Simulation summary

* CoBr2 (#164), FM state: rev-vdW-DF2 E_form -0.5 eV per atom; vs experiment: CoBr2 (P-3m1): formation enthalpy = -0.763 eV/atom (298 K)